First-principles data

## Be2Cu2MnZr (Cmmm, No. 65)
r²SCAN results
maximum local magnetic moment: 3.33 Bohr magnetons
magnetic polarization J: 0.00 T
abs(P(E_F)): 0.0 %
energy gain of the FM state over the most stable alternative spin configuration: -99.1 meV per magnetic atom